{"formula": "Cs₂PbSe₃", "sg": "C2/m, No. 12", "xc": "LDA", "cell volume per atom [Å³/atom]": 37.6}
{"formula": "CoIrAl2", "sg": "P4/mmm", "xc": "GGA-PBE", "formation energy per atom [eV atom⁻¹]": -0.76}